Simulation summary

Within r2SCAN, neutral Va(Sb) in half-Heusler PdMgSb (Sb-rich) is found to have a formation enthalpy of 2.6 eV. Neutral Va(In) in InAsTe [Pnma] (In-rich) was studied in r2SCAN+rVV10, where its formation enthalpy equals 2.0 eV. Neutral Va(Pt) in PtSc₂Si [Amm2] (Pt-rich) was studied in r2SCAN, where its formation enthalpy equals 3.0 eV. Neutral Va(O) in anatase-type zirconium oxide [I4₁/amd] (O-rich) was studied in r2SCAN, where its formation enthalpy equals 6.7 eV. Within r2SCAN, neutral Va(Ti) in SnTi₂O₆ [P3̄1m] (Ti-rich) is found to have a formation enthalpy of 14.0 eV. Neutral Va(Al) in Al₂CTe [I4̄2d] (Al-rich) was studied in r2SCAN, where its formation enthalpy equals 3.9 eV. Within HSE06, neutral Va(Se) in Zn₂GeSe₄ [I4̄] (Se-rich) is found to have a formation enthalpy of 2.1 eV. Within r2SCAN, a neutral N vacancy in Mg4TiN4 [P-1] (N-rich) is found to have a formation enthalpy of 3.6 eV. Within r2SCAN, neutral Va(N) in ZrBa₄N₄ [P1̄] (N-rich) is found to have a formation enthalpy of 2.5 eV. Neutral Va(Ga) in GaKTe₂ [I4/mcm] (Ga-rich) was studied in r2SCAN+rVV10, where its formation enthalpy equals 3.0 eV. Within r2SCAN, neutral Va(O) in calcium metavanadate [C2/m] (O-rich) is found to have a formation enthalpy of 4.1 eV. A neutral S vacancy in BaPdS2 [Cmcm] (S-rich) was studied in r2SCANh, where its formation enthalpy equals 2.2 eV. Within r2SCAN, neutral Va(Nb) in Nb₂Sr₄O₉ [P6₃/m] (Nb-rich) is found to have a formation enthalpy of 13.6 eV. Neutral Va(Te) in BiPb₂AsTe₂ [C2/c] (Te-rich) was studied in r2SCAN+rVV10, where its formation enthalpy equals 1.8 eV. Within r2SCAN, neutral Va(O) in Zr₂HfO₆ [Pnnm] (O-rich) is found to have a formation enthalpy of 7.2 eV. Within r2SCAN, neutral Va(Hf) in Pt₂Hf₃Mg [Pmc2₁] (Hf-rich) is found to have a formation enthalpy of 1.9 eV. Neutral Va(O) in Pt₃ZnO₆ [Cmmm] (O-rich) was studied in r2SCAN, where its formation enthalpy equals 2.5 eV. Within r2SCAN, neutral Va(N) in HfSc₄N₅ [C2/m] (N-rich) is found to have a formation enthalpy of 4.5 eV. A neutral C vacancy in Nb4GaC3 [P63/mmc] (C-rich) was studied in r2SCAN, where its formation enthalpy equals 0.6 eV. Within r2SCAN, neutral Va(N) in SnGa₂MgN₄ [I4̄2m] (N-rich) is found to have a formation enthalpy of 2.4 eV. Neutral Va(Mg) in Mg₂BaSb₂ [P3̄m1] (Mg-rich) was studied in r2SCAN+rVV10, where its formation enthalpy equals 3.1 eV. A neutral O vacancy in SrCa3O4 [Pm-3m] (O-rich) was studied in r2SCAN, where its formation enthalpy equals 7.0 eV. Within r2SCAN, neutral Va(Ga) in Ga₂Au₃Ba [Cmcm] (Ga-rich) is found to have a formation enthalpy of 1.0 eV. Within r2SCAN, a neutral Mg vacancy in MgPtSi [Pnma] (Mg-rich) is found to have a formation enthalpy of 1.3 eV.